DFT results

Q: What does PBEsol on HSE06 geometries give for the (C_{O}–Ti_{Zr}) defect complex in monoclinic ZrO2 (space group P21/c, #14) (charge -1, spin 1/2, on the O site with 4 Zr at a mean 2.21 Å, about C1 symmetry, nucleus: Zr with 6 O at 2.04 to 2.32 Å and 1 C at 2.26 Å, 2.26 Å from the atom with the most spin) (remark: not checked against measurements; this charge is never the stable one)?
A: The quadrupole coupling eQVzz/h of ⁹¹Zr is -25.3 MHz.